K2ReO3 (space group #193); r2SCAN + SOC; magnitude of the valence-band spin splitting: 0.00 meV; spin-splitting parameter α of the valence band: 0.00 eV Å; spin-orbit-induced spin splitting in the conduction band: 0.00 meV; spin-splitting coefficient α for conduction electrons: 0.00 eV Å